DFT results

HSE06 run on SiO2 on the {0001} faces of 4H-SiC (structural model 4), C atom (bonded to 1 N at 1.52 Å and 3 Si at 1.96 to 1.98 Å; bonded to the added N; 1.3 Å into the 4H-SiC from the interface at the Si face (0001) of 4H-SiC) at a C dangling bond (backed by three C, a C on a Si site of the top layer) with N in place of the C (charge +1; spin moment 1 μB; 1.1 Å into the 4H-SiC from the interface at the Si face (0001) of 4H-SiC) in a stack (remark: one small model of the interface) finished: IAO partial charge on C in the ground state = -0.66 e